{"formula": "SiO2(101) (α-cristobalite, single SiOH: 4.9 nm⁻²)", "case": "C atom (in a molecule with no bond to the surface; bonded to 3 H and C; one of 4 alike) of intact adsorbed Si(OEt)4, adsorbate coverage of 0.61 per nm²", "xc": "HSE06 ΔSCF on r²SCAN+rVV10 geometries", "remark": "not checked against measurements", "core-level C 1s binding-energy shift (relative to C bonded to 3 H and C in gaseous Si(OEt)4) [eV]": 0.22}
{"formula": "clean α-Al2O3(0001) surface", "case": "C atom (in CH3; bonded to 3 H, and to Al of the surface; one of 2 alike) of reacted AlMe3 (split into CH3Al (on O) and 2 × CH3 (on Al)), adsorbate coverage of 0.73 per nm²", "xc": "HSE06 ΔSCF on r²SCAN+rVV10 geometries", "remark": "not checked against measurements; other products may be lower", "C 1s binding energy shift relative to C bonded to 3 H and Al in gas-phase trimethylaluminum [eV]": -1.83}
{"formula": "clean (110) surface of tungsten", "case": "C atom (bonded to H, 2 C and Ru; C-C 1.41 to 1.43 Å, C-Ru 2.32 Å; one of 2 alike) of intact adsorbed Ru(EtCp)2, adsorbate coverage of 0.88 per nm²", "xc": "r²SCAN ΔSCF on r²SCAN+rVV10 geometries", "remark": "not checked against measurements; partly dissociated, with a bond stretched by over 18%", "C 1s core-level shift (CLS), vacuum-aligned by adding the adsorbate-free surface's work function, referenced to C bonded to H, 2 C and Ru in an isolated Ru(EtCp)2 molecule (heavy-neighbour distances 1.43, 1.43 and 2.18 Å) [eV]": -0.27, "initial-state part of the C 1s shift (relative to C bonded to H, 2 C and Ru in gaseous Ru(EtCp)2, 1.43, 1.43 and 2.18 Å from its heavy neighbours, after adding the adsorbate-free surface's work function) [eV]": 1.94, "final-state (screening) part of the C 1s shift (relative to C bonded to H, 2 C and Ru in gaseous Ru(EtCp)2, 1.43, 1.43 and 2.18 Å from its heavy neighbours, after adding the adsorbate-free surface's work function) [eV]": -2.21}
{"formula": "bare Ir(111)", "case": "C atom (bonded to 3 H and O) of intact adsorbed MeOH, coverage 0.98 per nm²", "xc": "RPBE ΔSCF on r²SCAN+rVV10 geometries", "remark": "not checked against measurements", "core-level C 1s binding-energy shift (relative to C bonded to 3 H and O in gaseous MeOH, after adding the adsorbate-free surface's work function) [eV]": -1.12}
{"formula": "bare Ru(0001)", "case": "C atom (in C9H15Pt; bonded to H, 2 C and Pt, and to Ru of the surface; C-C 1.46 to 1.48 Å, C-Pt 2.42 Å, C-surface Ru 2.24 Å; one of 2 alike) of the adsorbed product of the step Pt(MeCp)Me3 → C9H15Pt* + H* (Pt(MeCp)Me3 dissociates at a C-H bond of the ring's methyl), coverage 0.99 per nm²", "xc": "RPBE ΔSCF on r²SCAN+rVV10 geometries", "remark": "not checked against measurements; the product may have lower forms", "core-level C 1s binding-energy shift (relative to C bonded to H, 2 C and Pt in gaseous Pt(MeCp)Me3, 1.43, 1.43 and 2.33 Å from its heavy neighbours, after adding the adsorbate-free surface's work function) [eV]": -0.37}
{"formula": "amorphous InGaZnO4 with 6.9 OH per nm²", "case": "C atom (bonded to 2 H, C and Al; one of 3 alike) of intact adsorbed AlEt3, coverage 0.86 per nm²", "xc": "PBEsol ΔSCF on r²SCAN+rVV10 geometries", "remark": "not checked against measurements; one small patch, and a learned potential made the glass; the surface is metastable, as it has a lower form; at best metastable, as a reacted form is lower", "C 1s binding energy shift relative to C bonded to 2 H, C and Al in gas-phase triethylaluminum [eV]": -1.59}
{"formula": "bare TiN (100) substrate", "case": "C atom (in C4F6; bonded to F and 2 C; one of 2 alike) of reacted octafluorocyclobutane (split into C4F6 (on Ti) and 2 × F (on Ti)), adsorbate coverage of 0.86 per nm²", "xc": "r²SCAN ΔSCF on r²SCAN+rVV10 geometries", "remark": "not checked against measurements; other products may be lower; a charge-transfer final state, so the main line may lie higher", "core-level C 1s binding-energy shift (relative to C bonded to 2 F and 2 C in gaseous C4F8, after adding the adsorbate-free surface's work function) [eV]": -6.49, "final-state (screening) part of the C 1s shift (relative to C bonded to 2 F and 2 C in gaseous C4F8, after adding the adsorbate-free surface's work function) [eV]": -3.68}
{"formula": "clean (110) surface of molybdenum", "case": "C atom (in C2H5Zn; bonded to 2 H, C and Zn) of the adsorbed product of the step ZnEt2 → ZnEt* + Et*, adsorbate coverage of 0.89 per nm²", "xc": "PBEsol ΔSCF on r²SCAN+rVV10 geometries", "remark": "not checked against measurements; the product may have lower forms; a charge-transfer final state, so the main line may lie higher", "core-level C 1s binding-energy shift (relative to C bonded to 2 H, C and Zn in gaseous ZnEt2, after adding the adsorbate-free surface's work function) [eV]": -1.57}
{"formula": "clean wurtzite ZnO(10-10)", "case": "C atom (in C3H9Si; bonded to 3 H and Si; one of 3 alike) of the adsorbed product of the step SiMe3(NMe2) → SiMe3* + NMe2*, adsorbate coverage of 0.75 per nm²", "xc": "r²SCAN ΔSCF on r²SCAN+rVV10 geometries", "remark": "not checked against measurements; the product may have lower forms", "ΔEB(C 1s) relative to C bound to one Si and 3 H in gaseous (CH3)3SiN(CH3)2 [eV]": -0.23, "C 1s core-level shift in the initial-state approximation, referenced to C bonded to 3 H and Si in gaseous Me3SiNMe2 [eV]": 1.03, "final-state term of ΔEB(C 1s) relative to C bonded to 3 H and Si in gaseous (CH3)3SiN(CH3)2 [eV]": -1.26}
{"formula": "bare RuAl (110) substrate", "case": "C atom (bonded to H and 2 C, and to Ru of the surface; one of 2 alike) of intact adsorbed (benzene)(1,3-cyclohexadiene)ruthenium, adsorbate coverage of 1.00 per nm²", "xc": "PBEsol ΔSCF on r²SCAN+rVV10 geometries", "remark": "not checked against measurements; partly dissociated, with a bond stretched by over 18%; at best metastable, as a reacted form is lower", "core-level C 1s binding-energy shift (relative to C bonded to H, 2 C and Ru in gaseous Ru(C6H6)(chd), 1.41, 1.42 and 2.24 Å from its heavy neighbours, after adding the adsorbate-free surface's work function) [eV]": -1.24}
{"formula": "4H-SiC", "sg": "P63mc, hexagonal", "case": "carbon vacancy paired with a carbon vacancy (V_{C}–V_{C}), 4H polytype, charge -2, on the C site with 4 Si at 1.89 Å, atom: C with 4 Si at 1.84 to 1.89 Å, 3.2 Å from the defect", "xc": "PBEsol ΔSCF on r²SCAN geometries", "remark": "such values missed their lab check", "C 1s binding energy shift with respect to the corresponding site in the pristine bulk [eV]": -1.07, "C 1s BE shift referenced to the mean over C sites in the pristine host [eV]": -1.10}
{"formula": "clean monoclinic HfO2(-111) surface", "case": "C atom (bonded to 3 H and C) of intact adsorbed EtOH, adsorbate coverage of 0.76 per nm²", "xc": "PBEsol ΔSCF on r²SCAN+rVV10 geometries", "remark": "not checked against measurements", "core-level C 1s binding-energy shift (relative to C bonded to 3 H and C in gaseous EtOH) [eV]": -0.35}
{"formula": "clean CoSi2(111) surface with Si–Co–Si trilayer termination", "case": "C atom (in C2H5Al; bonded to 3 H and C) of reacted AlEt3 (split into C2H5Al (on Co and Si) and 2 × C2H5 (on Si)), adsorbate coverage of 0.91 per nm²", "xc": "RPBE ΔSCF on r²SCAN+rVV10 geometries", "remark": "not checked against measurements; other products may be lower", "core-level C 1s binding-energy shift (relative to C bonded to 3 H and C in gaseous AlEt3, after adding the adsorbate-free surface's work function) [eV]": -0.84}
{"formula": "(OH + H)/Si(100)-(2×1) (one pair per dimer, all OH on one side of the row)", "case": "C atom (in C5H8O2; bonded to O and 2 C, and to Si of the surface) of reacted acetylacetone (enol) (inserted into a surface Si-Si bond), adsorbate coverage of 0.85 per nm²", "xc": "HSE06 ΔSCF on r²SCAN+rVV10 geometries", "remark": "not checked against measurements; other products may be lower", "C 1s core-electron binding energy shift (ΔCEBE) relative to C attached to O and 2 C in gas-phase 2,4-pentanedione, with bond lengths to heavy atoms of 1.25, 1.43 and 1.50 Å [eV]": -2.38}
{"formula": "monoclinic ZrO2", "sg": "P21/c", "case": "C on O's site next to Cl on O's site, charge -1, on the O site with 4 Zr at 2.15 to 2.27 Å and the O site with 3 Zr at 2.05 to 2.16 Å, atom: C with 4 Zr at 2.14 to 2.19 Å and 2 O at 2.72 to 2.76 Å, part of the defect", "xc": "r²SCAN ΔSCF", "remark": "such values missed their lab check; less sure, as charge may have moved towards the hole", "C 1s BE shift referenced to the C_i defect with charge +4 [eV]": -11.56, "C 1s XPS shift due to final-state effects (referenced to interstitial carbon in the +4 charge state) [eV]": -1.67}